Computed values

With r²SCAN, we obtain for BiCaPt in P6_3mc an average Bader volume per Ca atom of 13.7 Å3, an average Bader volume per Pt atom of 29.4 Å3 and an average Bader volume per Bi atom of 28.9 Å3.
With r2SCAN+rVV10, we obtain for C22H28I4N4O2PtS2 in P-1 an average Bader volume per N atom of 13.4 Å3, an average Bader volume per H atom of 6.3 Å3, an average Bader volume per Pt atom of 25.0 Å3, an average Bader volume per C atom of 9.6 Å3, an average Bader volume per O atom of 17.9 Å3 and an average Bader volume per S atom of 24.5 Å3.
With r2SCAN+rVV10, we obtain for RbSe2Tl in I4/mcm an average Bader volume per Rb atom of 26.0 Å3, an average Bader volume per Tl atom of 24.8 Å3 and an average Bader volume per Se atom of 35.6 Å3.
With r²SCAN, we obtain for Rb3Ba2RhO6 in C2/m an average Bader volume per Rb atom of 24.8 Å3, an average Bader volume per Ba atom of 24.0 Å3, an average Bader volume per Rh atom of 11.1 Å3 and an average Bader volume per O atom of 15.0 Å3.
With r²SCAN, we obtain for Al6Ru in Cmcm an average Bader volume per Ru atom of 37.9 Å3 and an average Bader volume per Al atom of 11.8 Å3.
Calculations on F2OPt in Pca2_1 with r2SCAN+rVV10 yield an average Bader volume per Pt atom of 11.9 Å3, an average Bader volume per O atom of 9.1 Å3 and an average Bader volume per F atom of 12.1 Å3.
With r2SCAN+U, we obtain for F6MgMoNa in P-31c an average Bader volume per Na atom of 8.3 Å3, an average Bader volume per Mg atom of 4.5 Å3, an average Bader volume per Mo atom of 13.3 Å3 and an average Bader volume per F atom of 15.4 Å3.
With r2SCAN+rVV10, we obtain for Ca2Sc2Bi2S in I4/mmm an average Bader volume per Ca atom of 16.3 Å3, an average Bader volume per Sc atom of 12.8 Å3, an average Bader volume per Bi atom of 53.8 Å3 and an average Bader volume per S atom of 25.0 Å3.
With r²SCAN, we obtain for FeP2Ta in Pnma an average Bader volume per Ta atom of 12.7 Å3, an average Bader volume per Fe atom of 10.3 Å3 and an average Bader volume per P atom of 16.2 Å3.
With r²SCAN, we obtain for AgMg4Rh3 in R-3m an average Bader volume per Mg atom of 5.3 Å3, an average Bader volume per Rh atom of 25.9 Å3 and an average Bader volume per Ag atom of 23.5 Å3.
Calculations on AgSnZn in I4/mmm with r²SCAN yield an average Bader volume per Ag atom of 18.7 Å3, an average Bader volume per Zn atom of 13.7 Å3 and an average Bader volume per Sn atom of 26.9 Å3.
With r²SCAN, we obtain for C2Ga2NbTi3 in P3m1 an average Bader volume per Ti atom of 9.7 Å3, an average Bader volume per Nb atom of 13.8 Å3, an average Bader volume per Ga atom of 21.2 Å3 and an average Bader volume per C atom of 12.5 Å3.